{"compound": "one H atom captured in an O vacancy in a-InWZnO_x (In:W:Zn = 3:1:2)", "system": "per-site values, averaged", "method": "HSE06 (relaxed in HSE06) + transition-state theory with r2SCAN prefactors", "remark": "a learned potential made the glass; not checked against measurements", "log10 of the lowest-barrier hop's rate per second (charge +1, H moves among the metals, at 100 °C)": -4.9, "log10 of the lowest-barrier hop's rate per second (charge +1, H moves among the metals, at 250 °C)": 0.1, "log10 of the lowest-barrier hop's rate per second (charge +1, H moves among the metals, at 400 °C)": 2.9}
{"compound": "interstitial O2 in a-InGaZnO with In:Ga:Zn = 1:4:1", "system": "average over sites adjacent to voids", "method": "DD-PBE0 + transition-state theory with r2SCAN prefactors", "remark": "a learned potential made the glass; not checked against measurements; it may sooner change its charge at most sites; a lower hop is often missed; one hop doesn't show how mobile it is", "log10 of the lowest-barrier hop's rate per second (charge 0, O2 moves to another place, at 100 °C)": -18.6, "log10 of the lowest-barrier hop's rate per second (charge 0, O2 moves to another place, at 250 °C)": -9.8, "log10 of the lowest-barrier hop's rate per second (charge 0, O2 moves to another place, at 400 °C)": -4.9}
{"compound": "molecular H2 interstitial defect in amorphous GaZnO (Ga/Zn = 2/1)", "system": "average over sites adjacent to voids", "method": "HSE06 + transition-state theory with r2SCAN prefactors", "remark": "a learned potential made the glass; not checked against measurements", "log10 of the lowest-barrier hop's rate per second (charge 0, H2 moves to another place, at 100 °C)": 1.7, "log10 of the lowest-barrier hop's rate per second (charge 0, H2 moves to another place, at 250 °C)": 4.6, "log10 of the lowest-barrier hop's rate per second (charge 0, H2 moves to another place, at 400 °C)": 6.2}
{"compound": "a-In-W-O (In:W = 5:1) containing an H_i defect", "system": "per-site values, averaged", "method": "DD-PBE0 + transition-state theory with r2SCAN prefactors", "remark": "a learned potential made the glass; not checked against measurements; in r2SCAN it would probably ionise first at some sites", "log10 of the lowest-barrier hop's rate per second (charge -1, H moves among the metals, at 100 °C)": 4.1, "log10 of the lowest-barrier hop's rate per second (charge -1, H moves among the metals, at 250 °C)": 6.6, "log10 of the lowest-barrier hop's rate per second (charge -1, H moves among the metals, at 400 °C)": 8.0}